Crystal; Symmetry; Functional; Result
Ga₂Mg₂Se₅; P-3m1, no. 164; r2SCAN+rVV10 with independent particles and r2SCAN+rVV10's gap; "high-frequency dielectric constant ε∞ in the independent-particle approximation 6.82; polarization anisotropy of the absorption onset 0.36 eV"
Ga₃NiLu₃Ge₂; P-62m, no. 189; r2SCAN; "smallest unscreened plasma frequency for any polarisation direction 3.53 eV; maximum plasma frequency over all directions 3.77 eV; Fermi velocity (RMS average) 4.78 10⁵ m/s; ρλ 18.8 10⁻¹⁶ Ω m²; ρλ along the best axis 18.2 10⁻¹⁶ Ω m²; ρλ figure of merit along the least favorable axis 20.1 10⁻¹⁶ Ω m²"